formula, case, functional, remark, result
(101) surface of α-cristobalite SiO2 with a single-silanol density of 4.9 nm⁻², "N atom (in a molecule with no bond to the surface; bonded to N and 2 C; accepting an H bond from O) of intact adsorbed Me2NNH2, surface coverage 0.61 nm⁻²", r²SCAN on r²SCAN+rVV10 geometries, -, Q_Bader of N (ground state) -0.79 e; Bader charge of N with the core hole (hole charge included) -0.85 e; Bader electrons gained by the adsorbate upon core-hole creation (overestimates the charge transfer) 0.11
"θ-TaN(0001), with a full layer of NH in the places of the next N", "surface N atom (bonded to H and 3 Ta, and to Hf of the adsorbate; 0.1 Å above the adsorbate-free surface's top heavy atom; one of 2 alike) beside the adsorbed product of the step N-H* + Hf(NMe2)4 → N-Hf(NMe2)3* + HNMe2, surface coverage 1.12 nm⁻²", r²SCAN on r²SCAN+rVV10 geometries, an idealized termination; the program warned about the relaxation's electronic state; the product may have lower forms, Q_Bader of N (ground state) -1.53 e; Bader charge of N with the core hole (hole charge included) -1.36 e; peak-to-peak variation of the initial-state nitrogen 1s shift among like atoms 0.08 eV